Simulation summary

| Crystal | Symmetry | Method | Electronic contribution to the dielectric constant |
|---|---|---|---|
| tetragonal RbNaAl$_{2}$Se$_{4}$ | I422 | r2SCAN meta-GGA | 4.64 |